formula	space group	system	functional	remark	result
reaction CCCHCCHO* + O* → CCCHCCO* + OH* on the Cu(111) surface	-	-	rev-vdW-DF2	not checked against measurements	reaction energy (each species adsorbed separately) -0.02 eV
ZrO2:N in the monoclinic P21/c phase, N on 3.12% of the anion sublattice, compensating V_O on 1.56% of sites	-	in-plane lattice fixed to that of the (111)-oriented polar phase under 0% biaxial strain, own lowest-energy orientation, Zr32O61N2 supercell	r2SCAN+rVV10	the monoclinic phase is strongly distorted	volume per cation site 35.58 Å³; mean in-plane stress (positive if tensile) 3.3 GPa
decomposition of adsorbed CCHCCHCO to adsorbed CHCCHC and adsorbed CO on the Rh(111) surface	-	-	optB88-vdW//rev-vdW-DF2	the same calculation in rev-vdW-DF2 missed its lab check	activation barrier from the adsorbed reactant 0.77 eV
monoclinic InGaZnO4 (IGZO)	#10	silicon-aluminum pair (Si_Ga–Al_Ga), Ga and Zn ordered in rows, charge +1, C1 but nearly Cs symmetry, atom: the defect's Al, with 4 O as neighbours	r²SCAN	-	single-atom (Einstein) wavenumber (stiffest axis, with all other atoms held) 552 cm-1; single-atom (Einstein) wavenumber (middle axis, with all other atoms held) 507 cm-1; single-atom (Einstein) wavenumber (softest axis, with all other atoms held) 425 cm-1